Calculated properties

Pt₂AuZn₆(010) surface in C2/m (film 7.6 angstroms in thickness) was studied in DFT-r2SCAN, where its workfunction equals 4.50 eV.

TiCu₂(101̄0) surface in P6/mmm (film 3.6 angstroms in thickness) was studied in DFT-PBEsol, where its workfunction equals 4.91 eV.

The (110) surface of Y3Au2Zn in P4/mmm (10.1 Å film) was studied in DFT-HSE06, where its workfunction equals 3.45 eV.

TiMo₂Al(110) surface in F4̄3m (film 4.4 angstroms in thickness) was studied in vdW-DF-cx, where its workfunction equals 4.24 eV.

Sc₂In₂GaN₅(100) surface in C2/m (film 18.4 angstroms in thickness) was studied in r2SCAN+SOC, where its workfunction equals 5.26 eV.

ordered Ta₀.₈₇₅Nb₀.₁₂₅(100) surface in I4/mmm (film 11.6 angstroms in thickness) was studied in r2SCAN+SOC, where its workfunction equals 4.83 eV.

Within DFT-HSE06, MoPd₅(010) surface in Cmmm (film 5.8 angstroms in thickness) is found to have a workfunction of 4.20 eV.

Br_Se in a sheet of CdPSe₂S (1 out of 12) was studied in DFT-r2SCAN (remark: doubtful), where its workfunction equals 5.45 eV.

Within DFT-r2SCAN, a (111)-oriented film of YbIn₃ (approximately 8 Å thick) is found to have a workfunction of 3.76 eV.

The (100) surface of LaZr2Ga2 in I4/mmm (6.4 Å film) was studied in DFT-r2SCAN, where its workfunction equals 3.32 eV.

Within DFT-HSE06, Ti₄Al(100) surface in Imma (film 8.8 angstroms in thickness) is found to have a workfunction of 4.33 eV.

A (001)-oriented film of SrMg₂Ag (approximately 13 Å thick) was studied in MS-PBEl, where its workfunction equals 3.24 eV.

ScAu₂Zn₂Ga(112̄0) surface in P3̄m1 (film 8.9 angstroms in thickness) was studied in HISS, where its workfunction equals 4.31 eV.

Within r2SCAN+SOC, Y₂PtSi(010) surface in Amm2 (film 7.9 angstroms in thickness) is found to have a workfunction of 3.36 eV.

Within HISS, MoCuAl₄(101) surface in P4/mmm (film 6.7 angstroms in thickness) (remark: doubtful: the cells may differ in a second way, such as a distortion that only some of them made, so their differences needn't come from the stated change) is found to have a workfunction of 4.33 eV.

Ni₃Si₄(010) surface in C2/m (film 5.4 angstroms in thickness) was studied in DFT-PBEsol, where its workfunction equals 4.90 eV.

A (101̄0)-oriented film of SrLa₂Cu₆ (t_film ≈ 13 Å, surface ∥ parent {11-20}_hex, Ag replacing the outermost Cu) was studied in DFT-PBEsol, where its workfunction equals 3.67 eV.

Within DFT (LDA), the (10-10) surface of Ni2Zn2Ge in P-3m1 (3.4 Å film) is found to have a workfunction of 4.62 eV.

A 2D sheet of GeTiTe₃ was studied in DFT-PBEsol, where its workfunction equals 4.50 eV.

Within r2SCAN+rVV10, the (100) surface of CaPdMnGe2 in I-4m2 (4.1 Å film) is found to have a workfunction of 3.57 eV.

The (10-10) surface of Zr3FeAl3Si2 in P-62m (17.1 Å film) was studied in r2SCAN+rVV10, where its workfunction equals 3.67 eV.

La₂ZnIn(110) surface in P4/mmm (film 8.0 angstroms in thickness) was studied in vdW-DF2, where its workfunction equals 3.56 eV.

Within DFT-HSE06, a (110)-oriented film of PdSn (approximately 10 Å thick) is found to have a workfunction of 4.46 eV.

The (11-20) surface of La2FeCoO6 in R-3 (10.9 Å film) was studied in DFT-PBEsol, where its workfunction equals 4.68 eV.